Computed values

We ran r²SCAN+rVV10 on NMe3 adsorbed on bare α-Al2O3(0001) (coverage 0.73 per nm², intact) and found that its shortest bond from adsorbate N to surface Al is 1.97 Å, its largest change in C-N bond length on adsorption is 0.031 Å and its largest change in C-H bond length on adsorption is -0.011 Å.